* orthorhombic Pd2GaTe [No. 59]: r2SCAN net magnetization 0.0 μB per atom